r²SCAN gives ZnPtHf2 (P4/mmm, No. 123) a CIELAB lightness L* of 79, an a* of 1, a b* coordinate in CIELAB colour space of 9 and a colour coordinate C* (CIELAB) of 9.